Computed values

Mn2NaAsSe (I4mm, tetragonal) (transition: Néel) was studied in r2SCAN fit to orders, where its Curie-Weiss temperature from energy mapping equals -2426 K.
GaCu2Te3 (Cc, monoclinic) was studied in r2SCAN+rVV10, where its cell volume per atom equals 26.0 A^3/atom.
Ni2FeCr (I4/mmm, tetragonal) was studied in r²SCAN, where its decomposition energy (negative if stable) equals 90 meV per atom and its total DOS at the Fermi energy equals 0.42 per eV per atom.
Li2Y2HgTeSe4 (R3m) was studied in r2SCAN+D4, where its cell volume per atom equals 26.3 A^3/atom.
Within DD-r2SCANH, berlinite-type BPO4 is found to have a computed E_g of 11.75 eV.
Within r2SCANh, NaLaS2 (I41/amd) is found to have a computed direct band gap of 3.39 eV, a ρ_calc of 3.68 g cm⁻³ and a decomposition energy (negative if stable) of -59 meV per atom.
Within r2SCAN+rVV10, Y2CBr2 (P-3m1, trigonal) is found to have a ρ_calc of 4.90 g cm⁻³, a decomposition energy (negative if stable) of -31 meV per atom and an E_coh of 5.43 eV atom⁻¹.
Within HSE06, MgPbTl2Te4 (I-42m, tetragonal) is found to have a computed E_g of 0.21 eV.